Formula & Case & Theory & Remark & Outward kinetic energy left to the HfFO2 once it has escaped (estimated after a recoil of 18.36 eV) [eV] & Outward kinetic energy left to the HfFO2 once it has escaped (estimated after a recoil of 21.25 eV) [eV] & Outward kinetic energy left to the HfFO2 once it has escaped (estimated after a recoil of 35.02 eV) [eV] \\
\hline
reconstruction of clean monoclinic HfO$_2$(001) in which 2 F were then put in place of O at 0.9 per nm² & recoil ejection of Hf from the surface, kick along the outward normal to the Hf atom, which has 5 Hf-O and 1 Hf-F bonds to the surface and lies 1.20 Å below the highest atom, 1.06 nm² cell at 0 K & r²SCAN molecular dynamics & not checked against measurements & 1.09 & 4.35 & 14.40 \\